## Pb$_2$Hg$_2$SSe$_3$ in R3m
HSE results
volume: 33.1 Å³/atom

## strontium lead tin oxide (Sr$_3$PbSn$_2$O$_9$) in P-3m1
GGA-PBEsol results
volume: 14.0 Å³/atom

## Cu2Ni2Al5Si3 in Fmm2
r²SCAN results
volume: 14.4 Å³/atom

## NaIrS2 in P-3m1
TM results
volume: 17.7 Å³/atom

## Fe2PtNiN in P4/mmm, under an applied pressure of 10 GPa
GGA-PBEsol results
volume: 10.5 Å³/atom

## chalcopyrite ZnSiP2 in I-42d, -0.8% biaxial strain in the (110) plane
N12 results
volume: 18.2 Å³/atom

## Sn$_3$Cd$_3$S$_2$Te$_4$ in Pm
GGA-PBEsol results
volume: 27.2 Å³/atom

## Hf3TaS5Te3 in P3m1
rev-vdW-DF2 results
volume: 24.0 Å³/atom

## C$_4$H$_9$NO$_4$Se in Pc, 4 GPa
r²SCAN+D3(BJ) results
volume: 8.3 Å³/atom

## Ti-Co-Al compound TiCo$_4$Al$_3$ in I4/mmm, 6 GPa
PET-OMat-S (machine-learned potential) results
volume: 11.6 Å³/atom

## Fe-Mn-Ni compound Fe$_3$Mn$_2$Ni$_5$ in P3m1
GGA-PBEsol results
remark: doubtful
volume: 10.4 Å³/atom

## YCo in P63/mmc
r²SCAN results
volume: 20.8 Å³/atom